First-principles data

Q: What does TASK on r2SCAN geometries give for Ge (Fd-3m) with Bi on 1.85% of the Ge sites (8.1×10²⁰ cm⁻³) (periodic array of neutral dopants, at the undoped r2SCAN lattice, no spin-orbit coupling, conduction band edge taken at L) (remark: not checked against measurements)?
A: The free electrons per dopant is 1.